{"compound": "RuF* → Ru* + F* on Si-precovered Ru(0001) (15.7 Si/nm²)", "system": "surface cell area 1.02 nm²", "method": "rev-vdW-DF2", "remark": "the barrier may be too high, as the path starts above the reactants' lowest state; the saddle has no imaginary mode on a rigid slab; the layer is metastable; an earlier saddle may be higher", "Ru-F distance in the transition state (breaking bond) [Å]": 2.72, "net Bader charge on the adsorbate in the transition state [e]": -1.76, "zero-point correction to the forward barrier [eV]": -0.01}